Simulation summary

With r2SCAN, for the best-conducting or the mean polarisation, we obtain for VTa₃Sr₄O₁₂ (space group R-3, rhombohedral) (remark: above a zero of ε1 at 0.71 eV that is too damped to count) a first plasmon energy Ep (best-conducting or mean polarisation) of 1.85 eV.
With r2SCAN+rVV10, for the best-conducting or the mean polarisation, we obtain for PbTe₃ (space group P4/mmm, tetragonal) (remark: above a zero of ε1 at 1.46 eV that is too damped to count) a first plasmon energy Ep (best-conducting or mean polarisation) of 5.62 eV.
Calculations on Li₂Na₅Te₂ (space group P4/nmm, tetragonal) with r2SCAN, for the best-conducting or the mean polarisation yield a first plasmon energy Ep (best-conducting or mean polarisation) of 1.95 eV.
Calculations on K2GeH2 (space group P-1) (wavelength: 555, thickness: 200) with r2SCAN, for the best-conducting or the mean polarisation yield a first plasmon energy Ep (best-conducting or mean polarisation) of 1.55 eV.
With r2SCAN, for the best-conducting or the mean polarisation, we obtain for Sc₄Nd₃CaTe₈ (space group P6₃mc, hexagonal) (remark: above a zero of ε1 at 1.97 eV that is too damped to count) a first plasmon energy Ep (best-conducting or mean polarisation) of 15.50 eV.
With r2SCAN, for the best-conducting or the mean polarisation, we obtain for GaCs₂O₂ (space group Ibam, orthorhombic) (wavelength: 555, thickness: 200) a first plasmon energy Ep (best-conducting or mean polarisation) of 1.56 eV and a photon energy for an interband contribution of 1 to the imaginary permittivity (light polarized along the best-conducting direction or polarization-averaged) of 6.25 eV.
Calculations on W₁₂Nb₂Ti₂La₈O₅₁ (space group P-3, trigonal) (wavelength: 633, thickness: 10) with r2SCAN, for the best-conducting or the mean polarisation yield a first plasmon energy Ep (best-conducting or mean polarisation) of 1.96 eV.
Calculations on Al₃PtLa (space group I4mm, tetragonal) with r2SCAN, for the best-conducting or the mean polarisation (remark: above a zero of ε1 at 1.28 eV that is too damped to count) yield a first plasmon energy Ep (best-conducting or mean polarisation) of 13.47 eV.
Calculations on ZnHg₆Na (space group I-42m, tetragonal) with r2SCAN+rVV10, for the best-conducting or the mean polarisation yield a first plasmon energy Ep (best-conducting or mean polarisation) of 6.88 eV.
Calculations on RuCa₄Si (space group P4/nmm, tetragonal) (wavelength: 633, thickness: 10) with PBEsol, for the best-conducting or the mean polarisation (remark: above a zero of ε1 at 3.35 eV that is too damped to count) yield a first plasmon energy Ep (best-conducting or mean polarisation) of 6.87 eV.
With r2SCAN, for the best-conducting or the mean polarisation, we obtain for SnPdMg (space group R-3m, rhombohedral) (remark: above a zero of ε1 at 3.03 eV that is too damped to count) a first plasmon energy Ep (best-conducting or mean polarisation) of 13.42 eV.
With r2SCAN+rVV10, for the best-conducting or the mean polarisation, we obtain for Ba2PbInO6 (space group C2/m) a first plasmon energy Ep (best-conducting or mean polarisation) of 1.66 eV.